Relaxed structures from a DFT study of Rh at the coincidence interface of Cu(111) with β-Si3N4(0001)

They can include metastable forms and reference structures, such as a clean host or a free molecule. Learned potentials proposed many of the starting structures, and made any amorphous part.

A periodic cell (Cu59N32RhSi24), relaxed in r2SCAN with the first 23 atoms held:
116
Lattice="7.5849 0 0 -3.7924 6.5687 0 0 0 25.8632" pbc="T T T"
N 2.398 0.211 22.353
N 6.218 1.977 22.353
Si 0.215 2.674 22.405
N 0.006 4.386 22.438
N 2.779 4.402 22.353
Si -1.581 5.061 22.405
Si 1.384 5.423 22.405
Si 2.376 1.151 23.797
Si 5.415 1.488 23.797
N 1.024 2.183 23.835
N 3.799 2.197 23.798
Si 3.604 3.951 23.797
N -2.411 4.607 23.835
N 1.406 6.37 23.835
Cu 0.073 2.855 25.473
Cu -1.353 5.094 25.473
Cu 1.299 5.21 25.473
Cu 3.699 0.677 25.832
Cu 5.165 2.87 25.832
Cu 2.532 3.043 25.832
Cu 1.276 0.68 25.851
Cu 6.373 0.77 25.851
Cu 3.747 5.14 25.851
Cu 0.01 4.386 1.672
Cu 1.27 2.21 1.947
Cu -2.507 4.383 1.944
Cu 1.264 6.566 1.95
Cu 0.008 0.007 2.005
Cu -1.212 2.215 1.963
Cu 3.802 2.198 1.981
Cu 2.499 4.414 1.962
Cu -1.26 6.527 1.962
Cu 0.014 1.475 4.023
Cu 2.533 1.455 4.003
Cu 5.075 1.467 4.012
Cu -1.239 3.671 3.975
Cu 1.255 3.667 3.979
Cu 3.798 3.668 4.004
Cu -2.515 5.839 4.024
Cu 0.011 5.827 3.981
Cu 2.529 5.847 4.025
Cu 2.535 2.923 6.041
Cu 1.274 0.737 6.072
Cu 3.803 0.732 6.064
Cu 6.334 0.738 6.075
Cu 0.006 2.937 6.067
Cu 5.069 2.937 6.054
Cu -1.251 5.116 6.076
Cu 1.266 5.117 6.071
Cu 3.805 5.12 6.069
Cu 0.016 0.006 8.131
Cu 5.073 0.015 8.126
Cu -1.266 2.201 8.128
Cu 1.274 2.197 8.103
Cu 3.802 2.199 8.117
Cu -2.529 4.397 8.13
Cu 0.005 4.396 8.142
Cu 2.546 4.374 8.102
Cu 2.535 0.014 8.155
Cu 1.251 3.655 10.15
Cu 0.002 1.494 10.166
Cu 2.519 1.506 10.194
Cu 5.03 1.472 10.202
Cu 3.813 3.643 10.204
Cu -1.257 3.687 10.168
Cu 2.542 5.781 10.151
Cu -2.499 5.861 10.234
Cu 0.038 5.853 10.201
Rh 6.204 0.6 12.222
Cu 3.685 0.749 12.246
Cu 1.165 0.915 12.243
Cu 2.436 3.017 12.235
Cu 3.941 5.125 12.238
Cu 5.147 3.013 12.263
N 0.028 4.429 13.464
N 2.395 0.17 13.645
Si 0.269 2.692 13.617
Si -1.619 5.018 13.61
Si 1.414 5.535 13.593
N 6.216 2.103 13.685
N 2.717 4.382 13.655
N 3.78 2.196 15.004
Si 2.398 1.151 15.073
Si 5.374 1.534 15.094
N 1.015 2.191 15.116
Si 3.577 3.915 15.078
N -2.417 4.602 15.115
N 1.403 6.386 15.129
N 2.382 0.23 16.549
N 0.001 4.393 16.521
N 6.195 1.98 16.562
Si 0.193 2.678 16.558
N 2.789 4.399 16.553
Si -1.585 5.077 16.555
Si 1.39 5.419 16.557
Si 2.405 1.17 18.002
Si 5.377 1.512 18.01
N 1.003 2.186 18.012
N 3.792 2.198 17.995
Si 3.596 3.914 18.003
N -2.409 4.621 18.013
N 1.41 6.359 18.017
N 2.386 0.226 19.457
N 6.207 1.966 19.463
Si 0.202 2.674 19.472
N 0.003 4.388 19.473
N 2.791 4.403 19.46
Si -1.582 5.072 19.47
Si 1.388 5.417 19.472
Si 2.407 1.17 20.908
Si 5.38 1.507 20.911
N 1.009 2.186 20.925
N 3.797 2.197 20.933
Si 3.603 3.914 20.909
N -2.403 4.618 20.925
N 1.408 6.356 20.927

A periodic cell (Cu59N32RhSi24), relaxed in r2SCAN with the first 23 atoms held:
116
Lattice="7.5849 0 0 -3.7924 6.5687 0 0 0 25.8632" pbc="T T T"
N 2.398 0.211 22.353
N 6.218 1.977 22.353
Si 0.215 2.674 22.405
N 0.006 4.386 22.438
N 2.779 4.402 22.353
Si -1.581 5.061 22.405
Si 1.384 5.423 22.405
Si 2.376 1.151 23.797
Si 5.415 1.488 23.797
N 1.024 2.183 23.835
N 3.799 2.197 23.798
Si 3.604 3.951 23.797
N -2.411 4.607 23.835
N 1.406 6.37 23.835
Cu 0.073 2.855 25.473
Cu -1.353 5.094 25.473
Cu 1.299 5.21 25.473
Cu 3.699 0.677 25.832
Cu 5.165 2.87 25.832
Cu 2.532 3.043 25.832
Cu 1.276 0.68 25.851
Cu 6.373 0.77 25.851
Cu 3.747 5.14 25.851
Cu -0.007 4.384 1.673
Cu 1.252 2.209 1.946
Cu 7.58 0.005 2.008
Cu -1.23 2.212 1.969
Cu 3.786 2.195 1.986
Cu -2.523 4.38 1.951
Cu 2.484 4.412 1.964
Cu -1.275 6.526 1.962
Cu 1.248 6.564 1.951
Cu -0.018 1.472 4.029
Cu 2.498 1.454 4.009
Cu 5.046 1.464 4.016
Cu -1.272 3.667 3.985
Cu 1.221 3.663 3.978
Cu 3.766 3.665 4.015
Cu -2.545 5.838 4.031
Cu -0.021 5.825 3.984
Cu 2.499 5.846 4.028
Cu 1.216 0.733 6.089
Cu 3.756 0.732 6.059
Cu 6.288 0.736 6.088
Cu -0.038 2.931 6.077
Cu 2.483 2.924 6.054
Cu 5.024 2.932 6.067
Cu -1.296 5.113 6.077
Cu 1.222 5.111 6.072
Cu 3.757 5.121 6.08
Cu 2.471 0.02 8.134
Cu 5.003 0.015 8.117
Cu 1.211 2.189 8.131
Cu 3.746 2.197 8.116
Cu -0.047 4.385 8.139
Cu 2.489 4.368 8.126
Cu 5.003 4.397 8.131
Cu 7.523 0.001 8.176
Cu 6.27 2.197 8.152
Cu -0.054 1.505 10.246
Cu 2.488 1.502 10.208
Cu 4.98 1.489 10.222
Cu 1.175 3.637 10.18
Cu 3.772 3.637 10.214
Cu -1.319 3.68 10.171
Cu -0.088 5.84 10.155
Cu -2.548 5.864 10.218
Rh 2.425 5.82 10.284
Cu 3.79 0.635 12.237
Cu 1.192 0.878 12.243
Cu 2.428 2.999 12.236
Cu 3.977 5.115 12.249
Cu 6.249 0.649 12.287
Cu 5.138 2.977 12.262
N 0.012 4.398 13.493
N 2.44 0.165 13.642
Si 0.292 2.673 13.617
Si -1.627 5.017 13.613
Si 1.379 5.489 13.603
N 6.255 2.053 13.663
N 2.724 4.394 13.651
N 3.807 2.198 14.991
Si 2.429 1.15 15.071
Si 5.405 1.532 15.079
N 1.042 2.184 15.12
Si 3.585 3.916 15.075
N -2.413 4.606 15.121
N 1.414 6.381 15.11
N 2.405 0.228 16.548
N 0.012 4.389 16.519
N 6.214 1.972 16.554
Si 0.212 2.674 16.556
N 2.796 4.397 16.55
Si -1.573 5.075 16.556
Si 1.399 5.418 16.551
Si 2.417 1.169 18.001
Si 5.388 1.512 18.003
N 1.014 2.183 18.014
N 3.804 2.199 17.989
Si 3.605 3.915 18.002
N -2.401 4.623 18.012
N 1.418 6.359 18.01
N 2.395 0.226 19.457
N 6.214 1.964 19.459
Si 0.209 2.673 19.471
N 0.009 4.387 19.47
N 2.797 4.404 19.457
Si -1.576 5.072 19.471
Si 1.393 5.418 19.468
Si 2.41 1.17 20.909
Si 5.384 1.506 20.909
N 1.012 2.186 20.925
N 3.8 2.197 20.93
Si 3.605 3.915 20.909
N -2.401 4.618 20.924
N 1.411 6.356 20.924

A periodic cell (Cu59N32RhSi24), relaxed in r2SCAN with the first 23 atoms held:
116
Lattice="7.5849 0 0 -3.7924 6.5687 0 0 0 25.8632" pbc="T T T"
N 2.398 0.211 22.353
N 6.218 1.977 22.353
Si 0.215 2.674 22.405
N 0.006 4.386 22.438
N 2.779 4.402 22.353
Si -1.581 5.061 22.405
Si 1.384 5.423 22.405
Si 2.376 1.151 23.797
Si 5.415 1.488 23.797
N 1.024 2.183 23.835
N 3.799 2.197 23.798
Si 3.604 3.951 23.797
N -2.411 4.607 23.835
N 1.406 6.37 23.835
Cu 0.073 2.855 25.473
Cu -1.353 5.094 25.473
Cu 1.299 5.21 25.473
Cu 3.699 0.677 25.832
Cu 5.165 2.87 25.832
Cu 2.532 3.043 25.832
Cu 1.276 0.68 25.851
Cu 6.373 0.77 25.851
Cu 3.747 5.14 25.851
Cu 0.005 4.39 1.672
Cu 5.052 0.003 1.949
Cu 1.265 2.215 1.947
Cu -2.512 4.387 1.946
Cu 0.005 0.012 2.008
Cu -1.216 2.218 1.962
Cu 3.798 2.202 1.984
Cu 2.495 4.419 1.964
Cu -1.264 6.532 1.965
Cu 0.004 1.486 4.027
Cu 2.522 1.469 4.009
Cu 5.07 1.478 4.013
Cu -1.25 3.678 3.975
Cu 1.246 3.677 3.977
Cu 3.788 3.678 4.012
Cu -2.525 5.849 4.029
Cu 0.004 5.837 3.981
Cu 2.52 5.858 4.03
Cu 3.792 0.747 6.053
Cu 1.252 0.753 6.075
Cu 6.319 0.755 6.088
Cu 2.516 2.948 6.058
Cu 5.054 2.949 6.063
Cu -0.008 2.953 6.066
Cu -1.264 5.127 6.063
Cu 1.256 5.13 6.076
Cu 3.787 5.138 6.085
Cu 2.512 0.022 8.111
Cu 5.058 0.034 8.132
Cu -1.272 2.218 8.144
Cu 1.239 2.222 8.106
Cu 3.793 2.22 8.105
Cu -2.54 4.42 8.129
Cu -0.008 4.412 8.132
Cu -0.008 0.032 8.17
Cu 2.531 4.416 8.15
Cu -0.03 1.528 10.245
Rh 2.531 1.542 10.205
Cu 5.065 1.495 10.212
Cu -1.263 3.711 10.171
Cu 1.23 3.718 10.17
Cu 3.83 3.708 10.212
Cu -2.515 5.875 10.245
Cu 0.006 5.862 10.155
Cu 2.512 5.86 10.241
Cu 5.142 2.989 12.249
Cu 3.802 0.619 12.253
Cu 6.247 0.623 12.252
Cu 1.178 0.876 12.282
Cu 2.455 3.008 12.253
Cu 3.937 5.127 12.257
N 0.007 4.387 13.486
Si 0.275 2.665 13.628
Si -1.633 5 13.615
Si 1.364 5.497 13.61
N 2.43 0.145 13.656
N 6.24 2.049 13.653
N 2.705 4.394 13.659
N 3.794 2.192 14.99
Si 2.42 1.139 15.076
Si 5.393 1.529 15.076
N 1.031 2.175 15.122
Si 3.572 3.91 15.078
N -2.423 4.594 15.122
N 1.404 6.38 15.121
N 0.004 4.385 16.518
N 2.395 0.222 16.553
N 6.205 1.97 16.552
Si 0.203 2.67 16.559
N 2.788 4.393 16.554
Si -1.582 5.069 16.557
Si 1.391 5.415 16.556
Si 2.411 1.165 18.003
Si 5.382 1.509 18.003
N 1.008 2.18 18.014
N 3.797 2.195 17.989
Si 3.598 3.91 18.004
N -2.407 4.618 18.014
N 1.413 6.356 18.013
N 2.39 0.223 19.459
N 6.209 1.963 19.458
Si 0.205 2.671 19.471
N 0.005 4.385 19.47
N 2.793 4.401 19.459
Si -1.579 5.069 19.471
Si 1.39 5.416 19.471
Si 2.408 1.169 20.909
Si 5.382 1.506 20.909
N 1.009 2.185 20.925
N 3.798 2.196 20.93
Si 3.604 3.913 20.91
N -2.402 4.616 20.925
N 1.409 6.356 20.925

A periodic cell (Cu59N32RhSi24), relaxed in r2SCAN with the first 23 atoms held:
116
Lattice="7.5849 0 0 -3.7924 6.5687 0 0 0 25.8632" pbc="T T T"
N 2.398 0.211 22.353
N 6.218 1.977 22.353
Si 0.215 2.674 22.405
N 0.006 4.386 22.438
N 2.779 4.402 22.353
Si -1.581 5.061 22.405
Si 1.384 5.423 22.405
Si 2.376 1.151 23.797
Si 5.415 1.488 23.797
N 1.024 2.183 23.835
N 3.799 2.197 23.798
Si 3.604 3.951 23.797
N -2.411 4.607 23.835
N 1.406 6.37 23.835
Cu 0.073 2.855 25.473
Cu -1.353 5.094 25.473
Cu 1.299 5.21 25.473
Cu 3.699 0.677 25.832
Cu 5.165 2.87 25.832
Cu 2.532 3.043 25.832
Cu 1.276 0.68 25.851
Cu 6.373 0.77 25.851
Cu 3.747 5.14 25.851
Cu 0.005 4.368 1.674
Cu 1.259 6.546 1.947
Cu -1.22 2.195 1.968
Cu 1.266 2.19 1.952
Cu 3.794 2.177 1.984
Cu -2.514 4.364 1.952
Cu 2.497 4.395 1.968
Cu -1.266 6.507 1.958
Cu 3.796 6.56 2.009
Cu 0.004 1.442 4.034
Cu 2.522 1.421 4.013
Cu 5.065 1.433 4.016
Cu -1.25 3.633 3.98
Cu 1.245 3.632 3.983
Cu 3.788 3.632 4.014
Cu -2.525 5.809 4.03
Cu 0.001 5.792 3.976
Cu 2.519 5.815 4.029
Cu 1.253 0.692 6.087
Cu 3.788 0.681 6.061
Cu 6.317 0.689 6.087
Cu -0.008 2.888 6.082
Cu 2.516 2.882 6.058
Cu 5.056 2.885 6.067
Cu -1.264 5.061 6.064
Cu 1.252 5.068 6.073
Cu 3.787 5.075 6.077
Cu 1.251 2.139 8.134
Cu 3.777 2.132 8.113
Cu -0.011 4.328 8.149
Cu 2.523 4.335 8.136
Cu 5.042 4.329 8.125
Cu -1.282 6.508 8.122
Cu 1.258 6.518 8.135
Cu 6.308 2.128 8.156
Cu 3.776 6.518 8.162
Cu 2.507 1.365 10.162
Cu 5.022 1.395 10.21
Cu -1.278 3.595 10.185
Cu 1.235 3.601 10.184
Cu 3.794 3.568 10.185
Cu -2.54 5.752 10.205
Cu -0.009 5.768 10.177
Cu 2.498 5.767 10.239
Cu -0.005 1.422 10.256
Cu 1.171 0.603 12.229
Cu 3.786 0.623 12.246
Cu 6.247 0.572 12.236
Rh 2.333 2.821 12.243
Cu 3.907 4.985 12.236
Cu 5.122 2.885 12.268
N -0.035 4.421 13.514
N 6.317 2.016 13.626
Si 0.34 2.716 13.6
Si -1.659 5.037 13.623
Si 1.325 5.511 13.617
N 2.448 0.171 13.674
N 2.669 4.402 13.659
N 3.823 2.216 14.983
Si 2.434 1.175 15.079
Si 5.431 1.547 15.057
N 1.049 2.208 15.127
Si 3.564 3.926 15.079
N -2.441 4.626 15.123
N 1.408 6.401 15.119
N 6.216 1.985 16.547
N 0.002 4.405 16.519
N 2.404 0.243 16.551
Si 0.212 2.689 16.556
N 2.782 4.407 16.556
Si -1.583 5.092 16.554
Si 1.389 5.435 16.555
Si 2.414 1.181 18.004
Si 5.387 1.525 17.996
N 1.013 2.196 18.016
N 3.802 2.21 17.987
Si 3.599 3.925 18.002
N -2.407 4.635 18.011
N 1.416 6.372 18.014
N 2.393 0.233 19.457
N 6.211 1.973 19.457
Si 0.207 2.681 19.471
N 0.006 4.396 19.47
N 2.794 4.411 19.459
Si -1.578 5.08 19.469
Si 1.391 5.426 19.469
Si 2.409 1.174 20.91
Si 5.383 1.511 20.907
N 1.01 2.19 20.925
N 3.799 2.201 20.931
Si 3.605 3.918 20.907
N -2.401 4.622 20.923
N 1.41 6.36 20.927

A periodic cell (Cu59N32RhSi24), relaxed in r2SCAN with the first 23 atoms held:
116
Lattice="7.5849 0 0 -3.7924 6.5687 0 0 0 25.8632" pbc="T T T"
N 2.398 0.211 22.353
N 6.218 1.977 22.353
Si 0.215 2.674 22.405
N 0.006 4.386 22.438
N 2.779 4.402 22.353
Si -1.581 5.061 22.405
Si 1.384 5.423 22.405
Si 2.376 1.151 23.797
Si 5.415 1.488 23.797
N 1.024 2.183 23.835
N 3.799 2.197 23.798
Si 3.604 3.951 23.797
N -2.411 4.607 23.835
N 1.406 6.37 23.835
Cu 0.073 2.855 25.473
Cu -1.353 5.094 25.473
Cu 1.299 5.21 25.473
Cu 3.699 0.677 25.832
Cu 5.165 2.87 25.832
Cu 2.532 3.043 25.832
Cu 1.276 0.68 25.851
Cu 6.373 0.77 25.851
Cu 3.747 5.14 25.851
Cu 0.002 4.381 1.673
Cu 1.258 6.56 1.95
Cu 0.002 0.003 2.006
Cu -1.221 2.208 1.97
Cu 1.264 2.202 1.951
Cu 3.794 2.191 1.985
Cu -2.513 4.377 1.951
Cu 2.495 4.408 1.967
Cu -1.268 6.522 1.963
Cu 2.518 1.447 4.016
Cu 0 1.464 4.032
Cu 5.061 1.456 4.019
Cu -1.255 3.661 3.984
Cu 1.24 3.657 3.979
Cu 3.783 3.657 4.016
Cu -2.531 5.833 4.032
Cu -0.004 5.819 3.98
Cu 2.517 5.84 4.03
Cu 1.247 0.733 6.092
Cu 3.781 0.721 6.07
Cu 6.31 0.726 6.089
Cu -0.014 2.922 6.072
Cu 2.508 2.92 6.061
Cu 5.047 2.924 6.066
Cu -1.274 5.106 6.071
Cu 1.247 5.108 6.069
Cu 3.776 5.108 6.087
Cu 2.503 0.002 8.14
Cu 1.246 2.181 8.138
Cu 3.776 2.183 8.124
Cu 6.297 2.176 8.144
Cu -0.026 4.38 8.115
Cu 5.032 4.379 8.132
Cu 1.254 6.564 8.14
Cu 2.515 4.374 8.155
Cu 3.772 6.559 8.158
Cu -0.051 1.43 10.228
Cu 2.538 1.444 10.216
Cu 5.02 1.444 10.216
Rh 1.209 3.618 10.24
Cu 3.807 3.626 10.226
Cu -1.305 3.652 10.167
Cu -2.524 5.833 10.234
Cu -0.023 5.831 10.162
Cu 2.508 5.82 10.251
Cu 3.798 0.627 12.246
Cu 1.19 0.878 12.236
Cu 3.949 5.115 12.248
Cu 6.252 0.606 12.253
Cu 2.495 2.958 12.302
Cu 5.156 2.971 12.253
N 0.005 4.4 13.494
N 2.43 0.168 13.642
N 6.26 2.042 13.649
Si 0.289 2.675 13.607
Si -1.632 5.019 13.607
Si 1.365 5.497 13.615
N 2.718 4.412 13.661
N 3.805 2.206 14.982
Si 2.426 1.154 15.069
Si 5.405 1.537 15.072
N 1.04 2.191 15.114
Si 3.584 3.925 15.079
N -2.413 4.608 15.118
N 1.407 6.388 15.12
N 2.402 0.232 16.546
N 6.212 1.977 16.549
N 0.011 4.393 16.519
Si 0.21 2.678 16.553
N 2.795 4.403 16.553
Si -1.573 5.079 16.554
Si 1.397 5.423 16.555
Si 2.416 1.172 18
Si 5.388 1.516 18.001
N 1.013 2.186 18.01
N 3.803 2.202 17.986
Si 3.605 3.918 18.003
N -2.401 4.626 18.01
N 1.417 6.363 18.013
N 2.394 0.228 19.456
N 6.213 1.967 19.457
Si 0.209 2.675 19.469
N 0.009 4.389 19.469
N 2.797 4.405 19.458
Si -1.576 5.074 19.469
Si 1.393 5.42 19.47
Si 2.41 1.171 20.909
Si 5.384 1.508 20.908
N 1.011 2.187 20.924
N 3.8 2.198 20.929
Si 3.606 3.916 20.909
N -2.4 4.619 20.923
N 1.411 6.357 20.925

A periodic cell (Cu60N32RhSi24), relaxed in r2SCAN with the first 23 atoms held:
117
Lattice="7.5849 0 0 -3.7924 6.5687 0 0 0 25.8632" pbc="T T T"
N 2.398 0.211 22.353
N 6.218 1.977 22.353
Si 0.215 2.674 22.405
N 0.006 4.386 22.438
N 2.779 4.402 22.353
Si -1.581 5.061 22.405
Si 1.384 5.423 22.405
Si 2.376 1.151 23.797
Si 5.415 1.488 23.797
N 1.024 2.183 23.835
N 3.799 2.197 23.798
Si 3.604 3.951 23.797
N -2.411 4.607 23.835
N 1.406 6.37 23.835
Cu 0.073 2.855 25.473
Cu -1.353 5.094 25.473
Cu 1.299 5.21 25.473
Cu 3.699 0.677 25.832
Cu 5.165 2.87 25.832
Cu 2.532 3.043 25.832
Cu 1.276 0.68 25.851
Cu 6.373 0.77 25.851
Cu 3.747 5.14 25.851
Cu 0.004 4.387 1.661
Cu -1.215 2.217 1.943
Cu 1.264 2.211 1.923
Cu -2.51 4.382 1.924
Cu 2.491 4.417 1.94
Cu -1.265 6.526 1.941
Cu 1.257 6.566 1.926
Cu 0.004 0.008 1.987
Cu 3.797 2.198 1.966
Cu -1.249 3.673 3.939
Cu 1.245 3.667 3.937
Cu 0.001 5.83 3.94
Cu 0.003 1.478 3.98
Cu 2.522 1.461 3.972
Cu 5.067 1.469 3.974
Cu 3.787 3.67 3.971
Cu -2.524 5.841 3.979
Cu 2.518 5.849 3.979
Cu 1.248 0.738 6.009
Cu 3.792 0.74 6.008
Cu 6.325 0.734 6.012
Cu -0.006 2.932 6.003
Cu 2.522 2.929 6.006
Cu 5.052 2.934 6.007
Cu -1.268 5.122 6.003
Cu 1.261 5.119 6.003
Cu 3.791 5.133 6.01
Cu 2.492 0.038 8.039
Cu 5.074 0.021 8.041
Cu 1.25 2.177 8.036
Cu 6.305 2.169 8.045
Cu -0.01 4.393 8.007
Cu 2.555 4.403 8.04
Cu 5.029 4.412 8.038
Cu 7.575 0.013 8.116
Cu 3.784 2.201 8.081
Cu -1.307 3.632 9.962
Cu 1.301 3.652 9.953
Cu -0.031 5.902 9.958
Cu -0.032 1.494 10.199
Cu 2.512 1.51 10.165
Cu 5.017 1.454 10.171
Cu 3.815 3.651 10.168
Cu 2.507 5.823 10.202
Cu -2.517 5.865 10.196
Rh 0.006 4.397 11.884
Cu 3.743 0.554 12.18
Cu 6.228 0.602 12.219
Cu 1.179 0.889 12.218
Cu 5.245 2.998 12.183
Cu 2.381 3.062 12.182
Cu 3.953 5.12 12.22
N 2.369 0.211 13.666
N 6.227 1.967 13.667
Si 0.227 2.649 13.692
N 2.78 4.421 13.669
Si -1.623 5.066 13.691
Si 1.4 5.455 13.694
N 0.001 4.392 13.949
N 3.795 2.198 15.035
Si 2.416 1.158 15.107
Si 5.386 1.528 15.108
Si 3.581 3.911 15.109
N 1.028 2.17 15.159
N -2.434 4.61 15.16
N 1.414 6.387 15.16
N 2.405 0.221 16.574
N 6.203 1.985 16.575
Si 0.204 2.675 16.594
N 0.003 4.389 16.597
N 2.777 4.391 16.575
Si -1.582 5.072 16.593
Si 1.387 5.419 16.594
Si 2.415 1.164 18.022
Si 5.382 1.52 18.023
N 1.012 2.174 18.037
N 3.796 2.198 18.011
Si 3.591 3.911 18.023
N -2.417 4.622 18.037
N 1.418 6.367 18.038
N 2.395 0.22 19.472
N 6.211 1.972 19.473
Si 0.207 2.674 19.487
N 0.005 4.387 19.49
N 2.786 4.401 19.473
Si -1.58 5.069 19.487
Si 1.387 5.419 19.487
Si 2.411 1.17 20.916
Si 5.381 1.509 20.917
N 1.013 2.184 20.933
N 3.798 2.197 20.937
Si 3.602 3.912 20.916
N -2.406 4.615 20.933
N 1.409 6.361 20.933

A slab (Cu59N32RhSi24), relaxed in r2SCAN with the first 23 atoms held:
116
Lattice="7.5849 0 0 -3.7924 6.5687 0 0 0 37.65" pbc="T T F"
N 2.398 0.211 15.464
N 6.218 1.977 15.464
Si 0.215 2.674 15.516
N 0.006 4.386 15.549
N 2.779 4.402 15.464
Si -1.581 5.061 15.516
Si 1.384 5.423 15.516
Si 2.376 1.151 16.909
Si 5.415 1.488 16.909
N 1.024 2.183 16.947
N 3.798 2.197 16.91
Si 3.604 3.951 16.909
N -2.411 4.607 16.947
N 1.406 6.37 16.947
Cu 0.073 2.856 18.585
Cu -1.353 5.094 18.585
Cu 1.298 5.21 18.585
Cu 3.698 0.677 18.944
Cu 5.165 2.87 18.944
Cu 2.532 3.043 18.944
Cu 1.276 0.68 18.962
Cu 6.373 0.77 18.962
Cu 3.747 5.14 18.962
N 0.006 4.386 6.496
N 2.366 0.26 6.712
N 6.191 1.925 6.712
N 2.837 4.405 6.712
Si -0.025 2.71 6.967
Si 1.473 5.198 6.966
Si -1.431 5.252 6.966
Si 2.403 1.184 8.116
Si 5.372 1.495 8.116
Si 3.618 3.911 8.116
N 3.798 2.197 8.156
N 1.031 2.269 8.218
N -2.34 4.557 8.218
N 1.326 6.332 8.218
N 2.35 0.248 9.64
N 6.21 1.916 9.64
N 0.006 4.386 9.645
N 2.835 4.426 9.64
Si 0.184 2.659 9.695
Si -1.579 5.096 9.695
Si 1.412 5.404 9.695
Si 2.411 1.171 11.101
Si 5.38 1.509 11.101
N 1.013 2.193 11.132
N 3.798 2.197 11.111
Si 3.603 3.911 11.101
N -2.397 4.611 11.132
N 1.402 6.355 11.132
N 2.387 0.226 12.563
N 6.211 1.96 12.563
Si 0.203 2.672 12.588
N 0.006 4.386 12.589
N 2.797 4.404 12.563
Si -1.577 5.073 12.588
Si 1.392 5.414 12.588
Si 2.409 1.169 14.017
Si 5.383 1.508 14.017
N 1.01 2.185 14.038
N 3.798 2.196 14.043
Si 3.603 3.913 14.017
N -2.403 4.617 14.038
N 1.41 6.357 14.038
Cu 0.002 4.385 20.651
Cu -1.217 2.213 20.94
Cu 1.263 2.21 20.926
Cu -2.516 4.382 20.925
Cu 2.492 4.416 20.94
Cu -1.268 6.524 20.941
Cu 1.256 6.566 20.929
Cu 0.002 0.007 20.983
Cu 3.796 2.196 20.957
Cu -0.003 1.475 23.007
Cu 2.519 1.458 22.984
Cu 5.064 1.47 22.989
Cu -1.255 3.667 22.955
Cu 1.24 3.669 22.956
Cu 3.779 3.668 22.988
Cu -2.532 5.839 23.009
Cu -0.003 5.827 22.962
Cu 2.517 5.848 23.01
Cu 3.788 0.733 25.033
Cu -0.012 2.938 25.048
Cu 2.508 2.932 25.033
Cu 5.046 2.938 25.033
Cu -1.272 5.111 25.048
Cu 1.245 0.74 25.059
Cu 6.312 0.737 25.07
Cu 1.248 5.12 25.058
Cu 3.782 5.124 25.071
Cu 5.04 0.011 27.125
Cu 1.234 2.209 27.094
Cu 3.783 2.204 27.077
Cu 6.304 2.204 27.103
Cu -0.013 4.391 27.129
Cu 2.51 4.392 27.116
Cu 5.041 4.391 27.113
Cu -1.28 6.565 27.085
Cu 7.565 0.011 27.152
Cu -0.045 1.509 29.204
Rh 2.492 1.458 29.177
Cu 5.076 1.467 29.156
Cu -1.264 3.672 29.183
Cu 1.225 3.684 29.207
Cu 3.786 3.692 29.157
Cu -2.53 5.81 29.203
Cu -0.008 5.817 29.203
Cu 2.483 5.832 29.208
Cu 5.033 2.925 31.14
Cu 1.222 0.729 31.196
Cu 6.31 0.734 31.175
Cu 3.819 0.784 31.188
Cu 2.574 2.94 31.19
Cu 3.774 5.129 31.174
